zinc-blende ZnS (space group F-43m), interstitial S by r²SCAN with HSE06 band edges => transition level above valence band (+1/0) 0.65 eV, transition level below conduction band (+1/0) 2.73 eV, transition level above valence band (0/-2) 3.23 eV, transition level below conduction band (0/-2) 0.14 eV